crystal	symmetry	theory	remark	net magnetic moment μ [μB per atom]
La3Th4Ga3	P21/m, No. 11	DFT-r2SCAN	the magnetic order is undecided	0.1
CrNbO5	P21/m, No. 11	r²SCAN+U+rVV10	the magnetic order is undecided	0.1
Ni2Pd3	I4/mmm	DFT-r2SCAN	-	0.6
CoFeIn2AlO7	P63mc, No. 186	r²SCAN+U	-	0.0